Simulation summary

r²SCAN run on Y2CdGe2 (space group P4/mbm) finished: mean linear thermal expansion (100 K) = 10.5 ppm/K, mean linear thermal expansion (200 K) = 13.1 ppm/K, mean linear thermal expansion (300 K) = 13.7 ppm/K, mean linear thermal expansion (400 K) = 13.9 ppm/K, mean linear thermal expansion (500 K) = 14.0 ppm/K, mean linear thermal expansion (700 K) = 14.1 ppm/K
r2SCAN and r2SCAN+rVV10 run on silver aluminum telluride (space group Pmn21, orthorhombic) finished: highest polar longitudinal frequency = 373 cm-1
r2SCAN+rVV10 run on Sr4Bi2O (space group I4mm, tetragonal) (remark: without LO-TO splitting) finished: highest zone-center phonon = 287 cm⁻¹
r²SCAN run on Ca2Zn2P3 (space group C2/m, monoclinic), at a temperature of 300 K finished: median free path (heat carriers) = 32 nm, median speed (heat carriers) = 3.0 km/s, median lifetime (heat carriers) = 9.5 ps
r2SCAN+U run on BaFe2(PO4)2 (space group P1, triclinic) finished: percent change of axes for 1 percent of volume (a) = 0.13, percent change of axes for 1 percent of volume (b) = 0.12, percent change of axes for 1 percent of volume (c) = 0.67
r²SCAN run on Nb3Si (space group I-4, tetragonal), at a temperature of 300 K (remark: metallic, and in good metals electrons carry most of the heat; the lattice part leaves out scattering by electrons, so may be too high) finished: lattice thermal conductivity (a) = 5.7 W/(m K), lattice thermal conductivity (b) = 5.7 W/(m K), lattice thermal conductivity (c) = 8.9 W/(m K)
r²SCAN run on PtSnSe (space group Pca21, orthorhombic), at a temperature of 300 K finished: frequency below which heat is carried in 100 nm grains (50%) = 59 cm-1, frequency below which heat is carried in 100 nm grains (90%) = 110 cm-1
r2SCAN+rVV10 run on C2H4LiNaO5 (space group P-1, triclinic) (remark: without LO-TO splitting) finished: highest zone-center phonon = 3608 cm⁻¹
r²SCAN run on CaLa4Si3O13 (space group P63) finished: largest Pockels coefficient = 1.35 pm/V, largest n3r = 8.81 pm/V, largest n3r over the permittivity along the field = 0.65 pm/V
PBEsol on HSE06 bands run on hexagonal yttrium oxide (space group P-3m1, trigonal), free carriers (electrons) finished: drift mobility at 300 K (a) = 38 cm²/(V s), drift mobility at 300 K (c) = 29 cm²/(V s)
r2SCAN+rVV10 run on Ag3TiSe4 (space group P-43m) (remark: has imaginary modes; without LO-TO splitting) finished: highest zone-center phonon = 318 cm⁻¹
r²SCAN run on KGe3TaO9 (space group P-6c2, hexagonal) finished: elastic constant (C11) = 112 GPa, elastic constant (C12) = 21.1 GPa, elastic constant (C13) = 55.2 GPa, elastic constant (C33) = 178 GPa, elastic constant (C44) = 30.8 GPa